Computed values

(101) surface of α-cristobalite SiO₂ with 4.9 Q³ silanols per nm², reaction O-Si(OMe)3* + H2O → O-Si(OH)(OMe)2* + MeOH (co-reactant's ligand exchange; following O-H* + Si(OMe)4 → O-Si(OMe)3* + MeOH; the grafted Si is bonded to one O of the surface), 1.63 nm² cell | RPBE//r²SCAN+rVV10 (remark: not checked against measurements) | ΔE_ads of the pre-reaction complex (negative when bound) -0.38 eV | ΔE_rxn (separated reactants → separated products) 0.00 eV | E(separated products) − E(separated reactants) at the best site found -0.06 eV | ΔE (separated reactants → adsorbed products, before desorption) -0.02 eV | desorption energy of the gas-phase product 0.03 eV
dimerized Si₀.₅Ge₀.₅(100)-(2×1) with all dimer atoms singly capped by hydrogen, etch step (*Ge)(*Si)(*SiH)GeH + H2O2(g) → (*Si)(*SiH)GeH(OH) + *Ge(OH) (H2O2 breaking the Ge-Ge back bond), at the Ge that starts bonded to H at 1.54, Si at 2.40, Si at 2.46 and Ge at 2.44 Å, whose 2.44 Å bond breaks, 1.22 nm² cell | rev-vdW-DF2//r²SCAN+rVV10 (remark: not checked against measurements; one random arrangement of the alloy) | ΔE_ads prior to reaction (< 0 when bound) -0.30 eV | ΔE (separated reactants → product) -2.68 eV
(0001)-oriented beta-Si₃N₄ with surface concentrations of 6.0 NH₂/nm2 and 6.0 NH/nm2, reaction N-H* + Si(NCO)4 → N-Si(NCO)3* + HNCO (first ligand exchange), 1.50 nm² cell | HSE06-D3(BJ)//r²SCAN+rVV10 (remark: not checked against measurements) | ΔE_ads of the pre-reaction complex (negative when bound) -0.79 eV | ΔE_rxn (separated reactants → separated products) -0.63 eV | ΔE (separated reactants → adsorbed products, before desorption) -1.11 eV | desorption energy of the gas-phase product 0.48 eV
slab of Si(111) whose top-layer atoms are each capped with one H, etch step (*Si)Si(OH)3 + H(g) → *Si• + SiH(OH)3(g) (H• breaking the last Si-Si back bond), 1.15 nm² cell | HSE06-D3(BJ)//r²SCAN+rVV10 (remark: not checked against measurements) | ΔE_ads prior to reaction (< 0 when bound) -0.03 eV | ΔE (separated reactants → separated products) -0.80 eV | energy of the adsorbed products relative to the separated reactants -1.23 eV | desorption energy of the gas-phase product 0.43 eV